DFT results

formula & symmetry & case & method & result & experiment \\
\hline
In4GaAlAs5P & No. 8 & - & DFT (PBE) & theoretical density 4.928 g cm⁻³; mean NN distance 2.561 Å; length of lattice vector a 18.52 Å; length of lattice vector b 4.238 Å; unit cell dimension c 8.483 Å; angle between the a and c axes of the conventional cell 103.2 degrees & - \\
GeSnO4 & No. 65 & - & HSE06@PBE & computed widest DOS gap near the Fermi level EF 2.767 eV; computed energy gap between occupied and unoccupied states 2.767 eV & - \\
GaAlN2 & No. 26 & V_Ga^{×}, 32-atom supercell & HSE06@PBE & computed widest DOS gap near the Fermi level EF 2.180 eV; computed energy gap between occupied and unoccupied states 0.737 eV; total spin moment per cell 3 μB; maximum local spin moment 0.226 μB & - \\
Ni3Te2(010) slab & No. 11 & 11.5 Å thick layer & DFT (r2SCAN) & electron work function 4.73 eV & - \\
baddeleyite-type titanium dioxide(001) slab & - & 7.4 Å thick layer & DFT (r2SCAN) & electron affinity χ 4.75 eV & TiO2 (rutile, P42/mnm): electron affinity = 3.9 eV (approximate) \\
alpha-bismuth oxide(010) slab & - & 16.2 Å thick layer & rSCAN & electron affinity χ 2.84 eV & - \\
PdAu & No. 166 & V_Pd^{×}, biaxial ε∥ = -0.5% in (0001) ({111} in cubic indices), 32 atoms/cell & DFT (PBEsol) & average outward relaxation of the first-neighbor shell around the defect -0.028 Å; maximum change in position of a host atom 0.047 Å & - \\
Hf5Zr2N7 & Immm & - & MACE-MPA-0 (machine-learned potential) & heat of formation -1.80 eV per atom & - \\